[r²SCAN on HSE06 geometries] rutile SnO2 (P42/mnm), In on Sn's site next to N on O's site, charge +3, spin 1/2, about C1 symmetry, nucleus: Sn with 6 O at 2.00 to 2.24 Å, 3.16 Å from the atom with the most spin (remark: the isotropic part lacks core polarization): isotropic component of the tin-119 hyperfine tensor = -264 MHz, axial component b of the tin-119 hyperfine tensor (A∥ = A_iso + 2b) = -17.3 MHz